Computed values

Ti4NbVSi4 (space group P4/m) by optB88-vdW -> E<sub>f</sub> -0.66 eV per atom